Computed values

Calculations on Co1 Ni1 Si2 (#4) with r2SCAN yield a net spin moment of 0.00 μ_B/atom.